First-principles data

With r2SCAN, we obtain for a neutral Al vacancy defect (next to 6 Al, 3 Co, 3 Ir and 2 Pt) in Ir2Co2PtAl5 (C2/m) (30-site supercell) an average outward relaxation of the first-neighbor shell around the defect of -0.019 Å and a maximum atomic displacement in the host lattice of 0.074 Å.
Calculations on Al substituting for Ga (site 4 of 4) in HgGa4Sb4Se (R3m) (1 in 16) with PBEsol yield a substitution energy of 0.02 eV.
With r2SCAN, we obtain for neutral He in an interstitial position in KAgRuF6 (P312) (27-site supercell) (remark: doubtful: the cells may differ in a second way, such as a distortion that only some of them made, so their differences needn't come from the stated change) a maximum site-projected spin moment of 1.321 μB.
Calculations on Lu4In2C3At6 (C2/m) with r2SCAN+D3(BJ) yield a hole effective mass (harmonic mean over directions) of 0.181 m_e and an E_mix (ref. Lu2CAt2 and In2CAt2, both P-3m1) of -15.76 meV/atom.
Calculations on the (100) facet of BaIn2Te4 (I422) (12.7 Å thick film) with r2SCAN yield an ionisation energy of 5.69 eV.
With HSE06, we obtain for a neutral Ge vacancy defect (site 3 of 5) in ordered Sn0.25Ge0.75 (C2) (36-site supercell) a DOS within ~0.4 eV of E_F of 0.157 states/eV per atom.
With optB88-vdW, we obtain for vanadium replacing W (next to 2 S and 4 Se) in TaW3S5Se3 (Pm) (1 of 6 replaced) (remark: doubtful: it includes the strain energy of another functional's geometry) a substitution energy of -0.33 eV.
With LDA, we obtain for MnFe3Se4 (P-42m) a DOS within ~0.4 eV of E_F of 0.998 states/eV per atom, a spin polarisation in the vicinity of the Fermi level of -27.06 % and a maximum site-projected spin moment of 2.279 μB.
With SevenNet-l3i5 (machine-learned potential), we obtain for the (010) facet of Ca2AuGa (Amm2) (8.2 Å thick film) a specific surface energy of 0.52 J/m².
With r2SCAN, we obtain for Cu replacing Mn (next to 8 Mn) in Mn3Si (Fm-3m) (1 of 24 replaced) (remark: doubtful) a DOS within ~0.4 eV of E_F of 0.702 states/eV per atom, a spin polarisation in the vicinity of the Fermi level of -5.40 %, a total magnetization of the cell of 18.05 μB and a maximum site-projected spin moment of 3.644 μB.
With PBEsol, we obtain for a neutral lattice vacancy in fcc Rh (27-site supercell) a DOS within ~0.4 eV of E_F of 1.436 states/eV per atom.
With r2SCAN+D4, we obtain for a two-dimensional (2D) nanosheet of Bi3Sb3S2Te7 (P1) (1 ML) (remark: doubtful: it includes the strain energy of another functional's geometry) a ΔH_f of -0.16 eV/atom.
Calculations on Ba6Cu3AlGa20 (C222) with HSE12s (remark: doubtful) yield a DOS within ~0.4 eV of E_F of 0.300 states/eV per atom.
With r2SCAN, we obtain for Pd4Ni (R-3m) a DOS within ~0.4 eV of E_F of 0.986 states/eV per atom, a spin polarisation in the vicinity of the Fermi level of -35.25 % and a maximum site-projected spin moment of 1.127 μB.
Calculations on YNi11Si (C2/m) with PBEsol yield an a-axis lattice constant of 4.606 Å, a cell parameter along the b axis of 11.41 Å and a c-axis lattice parameter of 6.121 Å.
With AM05, we obtain for Ag replacing Mg (site 4 of 4) in ordered Mg0.875Zn0.125O (P4/mmm) (1 of 28 replaced) a total magnetization of the cell of 1 μB and a maximum site-projected spin moment of 0.386 μB.